r2SCAN+rVV10 predicts that a surface Mo atom (bonded to 10 Mo, and to 2 C of the adsorbate; level with the adsorbate-free surface's top heavy atom; one of 2 alike) beside intact adsorbed pyrrole on clean (110) surface of molybdenum (areal coverage of 0.89 per square nanometer) has a minimum Mo–Mo bond length of 2.67 Å, a longest Mo–Mo bond length of 3.22 Å, a min. Mo-C bond length (C in adsorbate) of 2.20 Å and a d_max(Mo–C_ads) of 2.39 Å.